## reaction Ru(CH2CHCHCH2)(PhEt)* → Ru(cyclo[C(CHCH3)CHCHCHCHCH])(CH2CHCHCH2)* + H* on Ru(0001) precovered with 7.5 CO per nm², 1.59 nm² cell, PhEt: ethylbenzene
harmonic transition-state theory on r2SCAN+rVV10//rev-vdW-DF2 results
remark: the same calculation in rev-vdW-DF2 missed its lab check on clean surfaces' barriers; an adsorbate's ring lies on the surface, and has nearly left its metal; an adsorbed state may be short-lived; may be too fast, as any rise to the separated fragments isn't counted
log₁₀ of the forward rate constant kf (s⁻¹) at 200 °C: 6.8
log₁₀ of the forward rate constant kf (s⁻¹) at 300 °C: 8.0
log₁₀ of the forward rate constant kf (s⁻¹) at 400 °C: 8.8

## gas-phase protolysis Rh(CH2CHCHCH2)Cp + CH3C(O)OH → Rh(CH2CHCHCH2)(CH3C(O)O) + CpH
ωB97X-D3(BJ) results
ΔSr(T = 298 K, P = 1 bar): 7.5 J/(mol K)
change in zero-point energy on reaction: -4.8 kJ mol⁻¹

## MgZnO₂, Pmc2₁ phase, with 6.25% of Mg replaced by Ce (1.3 × 10^21 cm^-3), ordered alloy, periodic array of neutral dopants, at the undoped r2SCAN lattice, no spin-orbit coupling
LAK on r2SCAN geometries results
remark: not checked against measurements
band velocity at the Fermi surface normalized to the undoped band's (corrected for the dopant array's band folding): 0.93
unfolded spectral weight at the Fermi wave vector kF: 85 %
Ce-derived fraction of the band at the Fermi level EF: 13 %
projection of the pristine host band onto the atom the dopant replaces, at the Fermi surface: 0.6 %

## the reaction Hf(CpH)(NH2)Cl2* → Hf(CpH)(NH2)Cl* + Cl* on Hf/N-terminated HfN(100)
rev-vdW-DF2 results
remark: this method missed its lab check
forward barrier Ea,fwd, referenced to the adsorbed reactant: 0.31 eV

## entrance-channel complex of the gas-phase HfF₄ + CH₃CH₂OH → Hf(CH₃CH₂O)F₃ + HF protolysis, singlet
r2SCAN-D4//ωB97X-D3(BJ) results
remark: not checked against measurements
enthalpy change from the free reactants at 298 K: -90.4 kJ mol⁻¹

## a bilayer of ZrSSe (S-Zr-Se from the bottom) on SnSe2 sliding from AbC AcB to AbC BaC stacking, sites lettered from the bottom, anions in capitals, strained to a common lattice
optB86b-vdW results
remark: not checked against measurements
a-axis lattice constant: 3.766 angstrom
change in the electrostatic potential offset (upper vacuum plateau minus lower): -14.5 mV
half the magnitude of the change in 2D out-of-plane polarization on switching: 0.064 pC/m

## Ir(CH₂CHCH₂)₃* dissociation to Ir(CH₂CHCH₂)₂(CH₂CCH₂)* + H* on NH/Ir(111) with 3.7 NH species/nm², 1.61 nm² cell
RPBE//rev-vdW-DF2 results
remark: the layer rearranges into a lower form than its reference; counts from the reactant's rearranged layer; the top may be too high, as its layer is in a higher form than the reactant's; the search may have missed a lower arrangement of the layer; the barrier may be too low, as DFT didn't follow the whole path; the reactant is unbound in this method, so this means little
forward barrier Ea,fwd, referenced to the adsorbed reactant: 0.77 eV

## a-GaZnO (Ga:Zn = 2:1), O atom (bonded to 2 Ga and 1 Zn; 3.60 Å from the defect) at interstitial H (charge -1; as a hydroxyl; nearest metals Ga at 2.4 Å, Zn at 2.4 Å, Zn at 2.5 Å, Ga at 3.0 Å and Ga at 3.4 Å)
HSE06 on r2SCAN geometries results
remark: such values missed their lab check; a learned potential made the glass; metals trap two of the electrons; includes a lasting rearrangement of the glass; the sign means little, as η is near 1
¹⁷O quadrupolar coupling constant C_Q: -4.67 MHz

## zinc-blende GeSi, Nb_Si, an ordered alloy, charge 0, spin 1/2, about D2d symmetry, nucleus: Nb with 4 Ge at 2.54 Å, part of the defect and with the most spin
DD-PBE0 on HSE06 geometries results
remark: not checked against measurements
⁹³Nb quadrupole coupling constant e²Qq/h: -47.1 MHz

## oxygen vacancy near the SiO₂/Ge(001) interface, 0.7 Å into the amorphous SiO2 from interface 2, at a site bonded to 1 Ge + 1 Si
r2SCAN meta-GGA results
remark: one site in one model; shallow levels aren't counted
stable charge q for EV ≤ EF ≤ EC of Ge: 0.00 e

## a-InGaO (In:Ga = 3:1), O atom (bonded to 3 In and 1 Ga; 3.56 Å from the defect) at an O vacancy holding one H (charge +1; as H on metal; the missing O was bonded to 3 In and 1 Ga; nearest metals Ga at 1.8 Å, In at 2.2 Å, In at 2.3 Å, In at 2.8 Å and Ga at 3.4 Å)
r2SCAN meta-GGA results
remark: such values missed their lab check; a learned potential made the glass
¹⁷O quadrupolar coupling constant C_Q: 2.57 MHz
quadrupole asymmetry parameter η: 0.20

## wurtzite ZnO (P63mc), Ru on Zn's site, charge 0, spin 2, about Cs symmetry, nucleus: Ru with 4 O at 2.08 to 2.21 Å, part of the defect and with the most spin
DD-PBE0 on HSE06 geometries results
remark: transition-metal guests' couplings missed their lab check; the orbital term is left out, and may be large
¹⁰¹Ru isotropic hyperfine constant: 77.3 MHz
dipolar hyperfine coupling T of ruthenium-101 (A∥ = a_iso + 2T): -9.47 MHz

## hexagonal La₂O₃, N_O, net spin 1 μB at charge 0 and 0 μB at charge -1
r2SCAN meta-GGA results
remark: the host also self-traps holes; such values missed their lab check
FWHM at 0 K of the luminescence from hole capture by a centre of charge -1: 0.41 eV

## gas-phase ligand-exchange reaction PtF₆ + BCl₃ → PtClF₅ + BCl₂F
ωB97X-D3(BJ) results
ΔSr(T = 298 K, P = 1 bar): 26.1 J/(mol K)
change in zero-point energy on reaction: 0.0 kJ mol⁻¹

## HCOOH* dissociation to HCOO* + H* on CH₂CHCH₂/Rh(111) with 3.0 CH₂CHCH₂ species/nm², 1.01 nm² cell
harmonic transition-state theory on rev-vdW-DF2 results
remark: this method missed its lab check on clean surfaces' barriers; any barrier to entering the layer is left out
base-10 logarithm of the reaction probability per incident gas molecule at 300 °C, if not blocked by the layer: 0.0

## reaction Zr(CH3)2Cp2(g) + 3 SiH2I2(g) → ZrSi2(s) + CpH(g) + SiI4(g) + 7/2 C2H4(g) + 2 HI(g)
rev-vdW-DF2 results
remark: this method missed its lab check, putting depositions too far uphill
ΔE_rxn (electronic): 2.25 eV
reaction Gibbs energy at 200 °C with all gaseous species at partial pressures of 1 bar: 0.10 eV
reaction Gibbs energy at 300 °C with all gaseous species at partial pressures of 1 bar: -0.37 eV
reaction Gibbs energy at 400 °C with all gaseous species at partial pressures of 1 bar: -0.82 eV